Computed values

Crystal	Symmetry	Case	Theory	Remark	Result
Ta3Pt5	Cmmm, orthorhombic	-	DFT-LDA	doubtful: it includes the strain energy of another functional's geometry	formation enthalpy -0.60 eV atom⁻¹
Ni2Au3CuSn6	P-31c, trigonal	external pressure of 4 GPa	BEEF-vdW	-	DOS within ~0.4 eV of EF 0.379 states/eV per atom
ZrTeSe4	C2/m, monoclinic	(100) plane strained biaxially by +1.5%	v2-sregTM	-	electron band mass 0.16 m0
ferberite (FeWO4)	-	(001) plane strained biaxially by +0.75%	PBEsol+DMFT	-	largest lasting magnetic moment of any d shell in the paramagnetic regime 3.795 μ_B; largest instantaneous d-electron local moment 3.827 μ_B
Ti3PtSi4	Pm, monoclinic	-	r2SCAN meta-GGA	-	V/N 14.8 Å³ per atom
Cs2Al2Se3S	Pm	-	TPSSh	-	theoretical bandgap 3.98 eV
In2Al3P5	R3m	-	HSE06 hybrid DFT	-	theoretical bandgap 2.00 eV
Fe3CoPd2Ni6	P4mm, tetragonal	(110) plane strained biaxially by +0.5%	r2SCAN meta-GGA	-	length of lattice vector a 3.631 angstrom; lattice constant c 10.72 angstrom; calculated density 9.297 g/cm^3; mean nearest-neighbour (NN) spacing 2.498 angstrom; minimum first-shell distance around Pd 2.557 angstrom; longest center-to-vertex distance in the Pd coordination polyhedron 2.682 angstrom